We ran PBEsol ΔSCF on r2SCAN+rVV10 geometries on a surface Zr atom (bonded to 6 O, and to O of the adsorbate; 1.3 Å below the adsorbate-free surface's top heavy atom; one of 2 alike) beside reacted HCOOH (split into CHO2 (on Zr) and H (on O)) on clean monoclinic ZrO₂(1̄11) surface (coverage = 0.75/nm2) (remark: its lab check passed, but had no case like this; other products may be lower; less sure for a transition metal in a compound) and found that its binding energy offset of the zirconium 3d5/2 photoemission peak from the substrate's own peak is 0.07 eV.